Computed values

Formula & Space group & Functional & Result \\
\hline
bilayer calcium ruthenate & #139 & r2SCAN & ρ 4.91 g/cm3; decomposition energy ΔE$_d$ (compound minus competing phases) 95 meV atom⁻¹; cohesive energy (E$_{coh}$) 5.40 eV per atom; DOS(E$_F$) 0.16 per eV per atom \\
B$_3$Ba$_5$CNO$_9$ & #20 & r2SCAN & ρ 4.77 g/cm3; decomposition energy ΔE$_d$ (compound minus competing phases) 20 meV atom⁻¹; cohesive energy (E$_{coh}$) 6.22 eV per atom \\